Calculated properties

r²SCAN predicts that LiSbTeO6 (P-31c) has a number of electrons in occupied 5p states per Te atom of 1.3, an occupied Te 5p band centre relative to the VBM of -4.98 eV, a number of electrons in occupied 2p states per O atom of 5.0 and an occupied O 2p band centre relative to the VBM of -2.13 eV.